## AlVNiO4 in #74
DFT-r2SCAN results
total magnetic moment per atom: 0.00 μ_B/atom

## Ge2Si in #12, +1% biaxial strain in the (010) plane
PET-OMAD-S (machine-learned potential) results
strain-induced change in total energy: 2.069 meV atom⁻¹
mean in-plane stress σ∥ (positive = tensile): 1.501 GPa

## HfSrCO in #160, -1.6% biaxial strain in the (0001) plane
HSE06@PBE results
theoretical minimum direct band gap: 1.669 eV

## B2 CoAl in Pm-3m
EAM (force field) results
cell volume per atom: 10.9 Å3/atom

## Sn2ZrSr3O9 in #25
DFT-r2SCAN results
remark: doubtful
harmonic average of the effective mass of holes over crystal directions: 1.685 m0
Hill-averaged shear modulus GH: 99.77 GPa
Young's modulus (Voigt–Reuss–Hill average): 249.3 GPa
Hill-averaged Poisson ratio: 0.249
longitudinal acoustic velocity (polycrystalline average): 7.088 km s⁻¹

## SnNbSr2O6 in #123
DFT-r2SCAN results
remark: doubtful: it includes the strain energy of another functional's geometry
E_f: -2.73 eV/atom

## WMoS4 in #187, +2% biaxial strain in the (0001) plane
optB88-vdW results
cell volume per atom: 19.1 Å3/atom

## LuLi2Cl5 in #87
WC results
remark: doubtful
CBM effective mass: 1.15 m0